Simulation summary

Formula; Symmetry; Method; Remark; Result
carbon diselenide (CSe₂); P4₂/mnm; r²SCAN+rVV10; doubtful; conduction-band effective mass 1.10 m0
Cl₆Rb₂Se; Fm3̄m; SCAN; -; calculated band gap Eg 2.65 eV
CoGeV; P6₃mc; GGA-PBEsol; -; bulk elastic modulus 181 GPa
B₄Cu₂Mn; Immm; r²SCAN+rVV10; -; net magnetic moment μ 0.44 Bohr magnetons per atom